DFT results

* the reaction Ir(CH2CHCHCH2)(Cp)* + H* → Ir(CH2CHCHCH2)* + CpH* on Ir(100): r2SCAN+rVV10//rev-vdW-DF2 (remark: the same calculation in rev-vdW-DF2 missed its lab check; the path may rise further; only an estimate, as no saddle converged) ETS − EIS, with the reactants adsorbed separately as the initial state 0.80 eV
* gaseous PtCl2(PMe3)⁻, doublet, anion of: dichloro(trimethylphosphine)platinum: ωB97X-D3(BJ) highest Hirshfeld spin population among the chlorine atoms 0.18, Hirshfeld-integrated spin density ρs on the PMe3 group 0.07
* oxygen vacancy with 2 incorporated hydrogen atoms near the interface of amorphous Al₂O₃ on amorphous SiO₂, z = 1.7 Å into amorphous SiO₂, with z = 0 at interface 1: TASK (remark: one site in one model; the same calculation in HSE06 missed its lab check) (+2/0) charge transition level above the a-Al₂O₃ VBM 3.23 eV
* reaction Co(acac)3* → Co(CH3C(O)CHC(CH2)O)(acac)2* + H* on Co/Si-terminated CoSi(100) precovered with 3.8 I per nm², 1.56 nm² cell, acac: acetylacetonate: optB88-vdW//rev-vdW-DF2 (remark: the same calculation in rev-vdW-DF2 missed its lab check on clean surfaces' barriers; the search may have missed a lower arrangement of the layer) forward activation barrier from the adsorbed reactant 1.34 eV, transition-state destabilisation relative to the clean surface, both energies referenced to the gas (positive = less stable) 1.19 eV